With r2SCAN, we obtain for Na2HPO4 (sodium phosphate dibasic) (space group P21) (-1% strain applied along the [010] axis) a unit-cell edge length a of 5.403 angstrom, a b-axis length of 6.747 angstrom, a c-axis length of 5.447 angstrom, a density of 2.645 g/cm^3, an average nearest-neighbor distance of 1.586 angstrom and a distance from sodium to the closest atom in its first coordination shell of 2.264 angstrom. In experiments on unstrained Na2HPO4 (nahpolite, P21/m), the density is 2.58 g/cm³.
Calculations on Pd4GeSi (space group P-6) (-0.75% biaxial strain in the (0001) plane) with r2SCAN yield a unit-cell edge length a of 6.538 angstrom, a c-axis length of 7.075 angstrom, a density of 10.01 g/cm^3, an average nearest-neighbor distance of 2.490 angstrom, a distance from germanium to the closest atom in its first coordination shell of 2.444 angstrom and a distance from Ge to its farthest first-shell neighbor of 2.754 angstrom.
With PBE+U, we obtain for Gd2Co2NiSi5 (space group C2/c) a unit-cell edge length a of 10.92 angstrom, a b-axis length of 11.42 angstrom, a c-axis length of 5.593 angstrom and a conventional unit cell angle β of 119.3 °.
With PBE, we obtain for Mn4Fe2B (space group Fd-3m) a unit-cell edge length a of 10.64 angstrom.